DFT results

DD-PBE0 on HSE06 geometries predicts that niobium at a substitutional site (Nb_{Si}) in diamond cubic Si [Fd-3m] (charge 0, spin 1/2, about D2d symmetry, nucleus: Si with 4 Si at 2.35 to 2.36 Å, 3.84 Å from the atom with the most spin, mean of 4 alike) has a net unpaired spin inside the atomic Voronoi polyhedron of 0.000 electrons.

PBEsol at r²SCAN's lattice gives an aluminum-on-silicon substitution adjacent to an aluminum-on-silicon substitution (Al_{Si}–Al_{Si}) in α-quartz SiO2 (q = -1, point group C1) a mean Al–O distance (defect Al to 3 O neighbours) of 1.730 angstrom.

DFT-r2SCAN predicts that an O atom (of a hydroxyl; neighbours Ga at 1.85 Å (which has 4 O), Zn at 2.00 Å (3 O); H at 0.983 Å; 0.98 Å from the defect) at interstitial H (charge -1; as a hydroxyl; nearest metals Ga at 2.5 Å, Zn at 2.5 Å, Ga at 2.6 Å, In at 3.0 Å and Zn at 3.4 Å) in amorphous In-Ga-Zn-O (In:Ga:Zn = 1:3:2) (remark: not checked against measurements; a learned potential made the glass; metals trap two of the electrons, and in HSE06 such forms are almost never as stable as charge +1; without the cell's charged background, about 0.2 eV higher per unit of positive charge; with the core hole its sign may differ) has an initial-state chemical shift of the O 1s binding energy from its mean in the defect-free film of 0.38 eV and an initial-state ΔBE(O 1s) vs. the same atom without the defect of -0.25 eV.

transition-state theory on optB88-vdW//r²SCAN+rVV10 (no better than guessing on published processes) predicts that the initial uptake of HfCl4 with no inhibitor on bare Cu(111) versus 4H-SiC(0001), with one OH on each top Si atom (precursor pressure at the surface 10 Pa) (remark: r2SCAN+rVV10 missed its lab check on sticking probabilities; first steps on ideal surfaces, not a film's selectivity; the limits are for a further step that takes 1 s or no time; this approach missed its lab check on selectivity) has a lower bound on log₁₀(r_Cu(111)/r_SiC) for hydroxylated SiC at 150 °C of -8.1, a lower bound on log₁₀(r_Cu(111)/r_SiC) for hydroxylated SiC at 250 °C of -9.6, a lower bound on log₁₀(r_Cu(111)/r_SiC) for hydroxylated SiC at 350 °C of -10.6, an upper limit of lg of the ratio of uptake rates, Cu(111) over hydroxylated SiC, at 150 °C of 0.0, an upper limit of lg of the ratio of uptake rates, Cu(111) over hydroxylated SiC, at 250 °C of 0.0 and an upper limit of lg of the ratio of uptake rates, Cu(111) over hydroxylated SiC, at 350 °C of 0.0.